Calculated properties

According to rev-vdW-DF2, a 2D slab of HfBiTe (bilayer, 0° twist, Te atop Hf) (remark: doubtful) has a vacuum work function of 4.78 eV.
At the r2SCAN level, Ti$_4$Zn$_2$ON in C2/m, monoclinic (m/n superlattice, m = 2, n = 2) shows an average distance d$_{avg}$ from N to the 6 nearest atoms of 2.072 angstrom and an average distance d$_{avg}$ from O to the 6 nearest atoms of 2.115 angstrom.
At the PET-OMAD-S (machine-learned potential) level, Ti$_6$HfAl in P$\bar{3}$m1, trigonal (m/n superlattice, m = 2, n = 2) shows a heat of formation of -0.11 eV/atom.
According to r2SCAN, Na$_2$Sr$_2$ZnHgBi$_2$ in P$\bar{4}$m2, tetragonal (m/n superlattice, m = 1, n = 1) has a heat of formation of -0.61 eV/atom.